First-principles data

CH3C(C)CHC(CH3)CHO adsorbed on Ru(10-11)
functional: rev-vdW-DF2
shortest C–Ru bond length between adsorbate and surface: 2.02 Å
shortest O–Ru bond length between adsorbate and surface: 2.12 Å
longest carbon-carbon bond length in the adsorbate: 1.52 Å
C–O bond distance in the adsorbate: 1.39 Å

α-cristobalite SiO2(101) with single silanols (one OH per surface Si) at 4.9 per nm², reaction O-Hf(C5H5)(NMe2)2* → O-HfH(C5H5)(NMe2)* + MeN=CH2 (β-hydride elimination; following O-H* + HfCp(NMe2)3 → O-Hf(C5H5)(NMe2)2* + HNMe2; the grafted Hf is bonded to one O of the surface), in-plane supercell area 1.63 nm²
functional: RPBE//r2SCAN+rVV10
remark: not checked against measurements
overall reaction energy, products separated: 1.43 eV
energy of reaction to the separated products, best of the sites examined: 1.40 eV
pre-desorption reaction energy (to adsorbed products): 1.26 eV
desorption energy of the gaseous product: 0.17 eV